compound & symmetry & case & theory & remark & result \\
\hline
α-quartz SiO$_2$ & - & P$_{\mathrm{Si}}$-F$_{\mathrm{O}}$ associate, charge -2, atom: F with 1 Si at 1.71 Å, part of the defect & HSE06 ΔSCF on r2SCAN geometries & such values missed their lab check, which had only other elements & F 1s XPS chemical shift vs. F on the O site (q = +1) -7.77 eV \\
diamond cubic Si & Fd-3m, #227 & point defect F$_{\mathrm{i}}$, charge -1, atom: F with 10 Si at 2.31 to 2.77 Å, part of the defect & PBEsol ΔSCF on r2SCAN geometries & such values missed their lab check, which had only other elements; one k-point can split like atoms by about 0.3 eV & F 1s binding energy minus that of interstitial fluorine in charge state +1 -5.08 eV \\
Mo(110) slab with a p(2×1) array of O adatoms in threefold-coordinated hollows (½ monolayer) & - & F atom (in C5HF6O2; bonded to C; one of 6 alike) of reacted hexafluoroacetylacetone (enol) (split into C5HF6O2 (on Mo) and H (on O)), surface concentration Γ = 0.89 nm⁻² & RPBE ΔSCF on r2SCAN+rVV10 geometries & not checked against measurements; other products may be lower & core-level F 1s binding-energy shift (relative to F bonded to C in gaseous Hhfac, 1.32 Å from its heavy neighbour, after adding the adsorbate-free surface's work function) -2.37 eV \\
monoclinic HfO$_2$ & - & F$_{\mathrm{O}}$-F$_{\mathrm{O}}$ associate, charge 0, on the O site with 3 Hf at 2.04 to 2.14 Å, atom: F with 3 Hf at 2.15 to 2.58 Å, 1 F at 2.27 Å and 5 O at 2.50 to 2.72 Å, part of the defect & r2SCAN ΔSCF & such values missed their lab check, which had only other elements & F 1s XPS chemical shift vs. F on the O site (q = +1) -0.95 eV; initial-state contribution to the F 1s core-level shift relative to substitutional F on the O site in charge state +1 -0.85 eV; final-state relaxation contribution to the F 1s BE shift (reference: F on the O sublattice at charge +1) -0.10 eV \\
amorphous InGaZnO$_4$ surface at a coverage of 6.9 OH per nm² & - & F atom (bonded to B; one of 2 alike) of intact adsorbed BF3, surface concentration Γ = 0.86 nm⁻² & r2SCAN ΔSCF on r2SCAN+rVV10 geometries & not checked against measurements; one small patch, and a learned potential made the glass; the surface is metastable, as it has a lower form; partly dissociated, with a bond stretched by over 18%; a bond of the surface opens & F 1s core-electron binding energy shift (ΔCEBE) relative to F bound to B in an isolated BF$_3$ molecule -4.01 eV; F 1s initial-state shift vs. B-bound F in BF$_3$(g) -2.41 eV; screening contribution to the F 1s binding energy shift with respect to F bound to B in gaseous BF$_3$ -1.60 eV \\